{"compound": "bare β-Si3N4(0001)", "system": "surface Si atom (bonded to 3 N and H; 0.4 Å below the adsorbate-free surface's top heavy atom) beside intact adsorbed B2H6, coverage 0.67 per nm²", "method": "r2SCAN ΔSCF on r2SCAN+rVV10 geometries", "remark": "its lab check passed, but had no case like this; the surface is metastable, as it has a lower form; at best metastable, as a reacted form is lower", "Si 2p3/2 BE (vs. E_vac of the adsorbate-free surface, one-point calibration to experiment) [eV]": 107.15, "silicon 2p3/2 core-electron binding energy shift (ΔCEBE) from the same level in the substrate [eV]": 0.34, "Si 2p3/2 BE shift from the substrate line (initial-state part only) [eV]": 0.40, "final-state term of ΔEB(Si 2p3/2) relative to the substrate peak [eV]": -0.06}